First-principles data

At the r2SCAN+SOC level, a (100)-oriented surface of LaRhPdSbAs (P4/nmm) (8.9-Å-thick slab) shows a work function φ of 4.1 eV.
According to PBEsol, a (10-10)-oriented surface of Y3Rh2PdIn3 (P-62m) (6.5-Å-thick slab) has a work function φ of 3.3 eV.
According to PBEsol, a (010) film of Ti4Fe2As3 (about 11 Å thick ({10-10} on the underlying hexagonal axes), with Nb for the outermost Ti) has a work function φ of 4.1 eV.
At the WC level, a neutral Mg-on-Bi antisite in a sheet of MgZnBi (cell size N_atoms = 24) (remark: doubtful) shows a work function φ of 3.7 eV.
At the HISS level, a (100)-oriented surface of AgCuSb (P4/nmm) (12.5-Å-thick slab) shows a work function φ of 4.9 eV.
According to r2SCAN+D3(BJ), a (10-10)-oriented surface of MgPtSn (P-62m) (4.3-Å-thick slab) (remark: doubtful) has a work function φ of 4.2 eV.
At the HISS level, a (10-10)-oriented surface of Ca3PdGa3Ge2 (P-62m) (6.0-Å-thick slab) shows a work function φ of 3.5 eV.
According to PBEsol, a (001)-oriented slab of Ir2O2F3 (with a thickness of about 11 Å, orientation given in the ordered crystal's own axes) has a work function φ of 6.3 eV.
According to PBEsol, a (10-10)-oriented surface of Y2ZrRh3 (P-3m1) (12.2-Å-thick slab) has a work function φ of 3.0 eV.
At the r2SCAN level, a (11-20)-oriented surface of BaAg2Al (R-3m) (11.4-Å-thick slab) shows a work function φ of 3.2 eV.
According to PBEsol, a (10-10)-oriented surface of NbNi3 (P63/mmc) (8.8-Å-thick slab) has a work function φ of 4.5 eV.
At the HSE06+D3(BJ) level, a 2D sheet of Cu2Sb2S5 (C2/m) (2L) shows a work function φ of 6.3 eV.